First-principles data

Nb3CrC2N2 [P3m1, No. 156] (FM ordering) was studied in v2-sregTM, where its magnetic moment equals 0.2 μB/atom.
MoCo2Pt [I4/mmm] (at 10 GPa) was studied in PBEsol, where its magnetic moment equals 0.0 μB/atom.